First-principles data

product complex for the gas-phase protonolysis reaction ScHBr2 + H2 → ScH2Br + HBr, 2S+1 = 1; ωB97X-D3(BJ); d(H–Br) for the bond formed by the reaction 1.44 angstrom; Mayer bond order (MBO) of the H–Br bond created during the reaction 0.90
TiBr4 + PH3 → Ti(PH2)Br3 + HBr TS (protolysis, gas phase), S = 0 pathway; ωB97X-D3(BJ); length of the developing hydrogen–bromine bond 1.57 angstrom; H–Br Mayer bond order (forming bond) 0.63
reactant adduct in the vapor-phase protolysis step BBr3 + H2O2 → BBr2OOH + HBr, 2S+1 = 1; ωB97X-D3(BJ); d(H–Br) for the bond formed by the reaction 2.32 angstrom; Mayer bond order (MBO) of the H–Br bond created during the reaction 0.10